Sr2HfRuO6 (space group C2/m), +1.5% biaxial strain in the (001) plane by MS2 -> net magnetic moment μ 0.20 Bohr magnetons per atom
TiHf2NbO8 (space group Cmmm), +2.4% biaxial strain in the (001) plane by PBEsol -> net magnetic moment μ 0.07 Bohr magnetons per atom